Computed values

| Formula | System | Functional | Remark | Smallest r(F–Mg) to a substrate atom [angstrom] | Longest adsorbate–surface F–Mg bond [angstrom] | Height h above the top non-H atom of the adsorbate-free slab [angstrom] |
|---|---|---|---|---|---|---|
| bare MgO(100) | F atom (bonded to 2 Mg of the surface) of reacted F2 (split into 2 × F (on Mg)), coverage 0.71 per nm² | r²SCAN+rVV10 | other products may be lower | 1.97 | 2.01 | 1.7 |